hexagonal ZnTe (zinc telluride) (P6_422, no. 181), under +6.75% shear between [0001] and [1-100]
functional: HSE
average distance from each atom to its closest neighbor: 2.657 Å
shortest Zn–neighbor distance in the first coordination shell: 2.645 Å
distance from Zn to its farthest first-shell neighbor: 2.755 Å

hexagonal Ni2SnSb (P-6m2, no. 187), ε_biax = +2.4% in the (0001) plane, all other strains zero
functional: r²SCAN
average distance from each atom to its closest neighbor: 2.577 Å
shortest Sn–neighbor distance in the first coordination shell: 2.656 Å
distance from Sn to its farthest first-shell neighbor: 2.656 Å

monoclinic ScBiO3 (Cc, no. 9), ε_biax = +3% in the (001) plane, all other strains zero
functional: GGA-PBEsol
average distance from each atom to its closest neighbor: 2.120 Å
shortest Bi–neighbor distance in the first coordination shell: 2.174 Å
distance from Bi to its farthest first-shell neighbor: 2.584 Å

monoclinic PbCdBr2I2 (C2/m, no. 12), under +3.38% shear between [010] and [001]
functional: HSE06+D3
average distance from each atom to its closest neighbor: 2.918 Å
shortest I–neighbor distance in the first coordination shell: 2.979 Å
distance from I to its farthest first-shell neighbor: 3.234 Å

monoclinic AgGaS2 (silver thiogallate) (Cc, no. 9), constrained to the AuGaS2 lattice
functional: r²SCAN
average distance from each atom to its closest neighbor: 2.373 Å
mean distance between the silver site and the 2 closest atoms: 2.600 Å

orthorhombic RbCu2VS4 (Ama2, no. 40), under +4.5% shear between [100] and [010]
functional: HSE
average distance from each atom to its closest neighbor: 2.355 Å
shortest Rb–neighbor distance in the first coordination shell: 3.452 Å

cubic Ba2ScSbO6 (Fm-3m, no. 225), constrained to the Ba2GaSbO6 lattice
functional: r²SCAN
average distance from each atom to its closest neighbor: 2.153 Å
mean distance between the scandium site and the 6 closest atoms: 2.063 Å

rhombohedral Ga2Al3N5 (R3m, no. 160), ε_biax = -3.6% in the (0001) plane, all other strains zero
functional: r²SCAN
average distance from each atom to its closest neighbor: 1.858 Å
shortest N–neighbor distance in the first coordination shell: 1.849 Å
distance from N to its farthest first-shell neighbor: 1.927 Å